Simulation summary

Formula  Case  Theory  Remark  Activation barrier from the adsorbed reactant [eV]
the reaction cyclo[CH(O)CH2CH2CHCHCH]* → cyclo[CH(O)CH2CHCHCHCH]* + H* on Mo(110)  -  r²SCAN+rVV10//rev-vdW-DF2  the same calculation in rev-vdW-DF2 missed its lab check  0.24
CCHCHCHCHC* dissociation into CHCHCHCHC* and C* on Ir(111)  -  r²SCAN+rVV10//rev-vdW-DF2  the same calculation in rev-vdW-DF2 missed its lab check  2.11
reaction AlH(acac)* → Al(acac)* + H* on Ru(0001)  acac: acetylacetonate  rev-vdW-DF2  this method missed its lab check  0.08
loss of one O atom from adsorbed HCO to the Rh(211) surface, leaving CH* and O*  -  optB88-vdW//rev-vdW-DF2  the same calculation in rev-vdW-DF2 missed its lab check  0.68
elementary step C$_{2}$H$_{5}$* → CH$_{3}$* + CH$_{2}$* over the Si termination of hexagonal MoSi$_{2}$(10-11)  -  RPBE//rev-vdW-DF2  -  2.13